Simulation summary

formula; system; theory; remark; highest harmonic vibrational frequency of H [cm⁻¹]; net atomic charge of H from Bader analysis [e]
V_OH defect (one H inside an O vacancy) in amorphous InGaZnO4; charge -1, with H bonded to Ga at 1.52 Å, and 2.32 Å from the nearest O; r2SCAN; "a learned potential made the glass; this method's wavenumbers just missed their lab check"; 2086; -0.35